amorphous HfO2 with 6.7 OH groups/nm², C atom (bonded to 2 C and S) of intact adsorbed PhSH, surface coverage 0.84 nm⁻² | r²SCAN ΔSCF on r²SCAN+rVV10 geometries (remark: not checked against measurements; one small patch, and a learned potential made the glass) | core-level C 1s binding-energy shift (relative to C bonded to 2 C and S in gaseous PhSH): -0.66 eV | initial-state part of the C 1s shift (relative to C bonded to 2 C and S in gaseous PhSH): 0.48 eV | final-state (screening) part of the C 1s shift (relative to C bonded to 2 C and S in gaseous PhSH): -1.14 eV
Ru(0001)-(2×2) with 0.25 ML of O in hcp sites, C atom (in C9H9O3Ru; bonded to O and Ru, and to 3 Ru of the surface; one of 2 alike) of the adsorbed product of the step Ru(dmbd)(CO)3 → C9H9O3Ru* + H* (Ru(dmbd)(CO)3 dissociates at a C-H bond of one of the diene's methyls; dmbd = 2,3-dimethylbutadiene), surface coverage 0.99 nm⁻² | PBEsol ΔSCF on r²SCAN+rVV10 geometries (remark: not checked against measurements; the product may have lower forms) | chemical shift ΔEb of the C 1s photoelectron line, aligned to vacuum by adding the pre-adsorption work function and referred to C attached to O and Ru in gas-phase Ru(dmbd)(CO)3: -2.00 eV